The (001) face of Zn2Mg (C2/c) (t_film = 7.2 Å) was studied in r2SCAN meta-GGA, where its work function φ equals 3.9 eV.
Within DFT (PBEsol), the (100) face of Pd7Ti (I4/mmm) (t_film = 3.9 Å) is found to have a work function φ of 5.0 eV.
The (110) surface of La8PtAu2 (C2/m) (15.0 Å film) was studied in BLYP, where its work function φ equals 1.5 eV.
Within r²SCAN+rVV10, the (100) surface of MgMnGe (P4/nmm) (5.7 Å film) (remark: doubtful) is found to have a work function φ of 4.3 eV.
Within optB88-vdW, the (100) face of Nb3TiC2N2 (I4/mmm) (t_film = 6.6 Å) is found to have a work function φ of 3.3 eV.
Within WC, the (101) face of ZnPt5Rh4 (P4/mmm) (t_film = 8.1 Å) is found to have a work function φ of 4.7 eV.
The (11-20) face of ordered Ba0.5Ca0.5Ni2Ge (P-6m2) (t_film = 10.2 Å) was studied in r²SCAN+rVV10, where its work function φ equals 3.3 eV.
Within optB88-vdW, a slab cut parallel to the (0001) plane of In3Ir2 (≈11 Å thick, In → Cd substitution at the outermost In sites) is found to have a work function φ of 4.1 eV.
Within r2SCAN meta-GGA, the (101) face of Al4Co5Ti (P4/mmm) (t_film = 8.4 Å) (remark: doubtful) is found to have a work function φ of 4.1 eV.
Within DFT (PBEsol), the (100) face of WV2TiN2 (Imm2) (t_film = 5.9 Å) is found to have a work function φ of 4.0 eV.
The (100) face of Ni3PdCo2 (C2/m) (t_film = 8.2 Å) was studied in DFT (PBEsol), where its work function φ equals 5.1 eV.
The (110) surface of ZnSnBi2 (I-42d) (6.9 Å film) was studied in DFT (PBEsol), where its work function φ equals 4.4 eV.